Computed values

Be3ZrTe5 [P3m1] by r2SCAN meta-GGA => formation energy -0.6 eV/atom
(011) CrIr surface [Pmma], spin polarization neglected by r2SCAN meta-GGA => work function 4.8 eV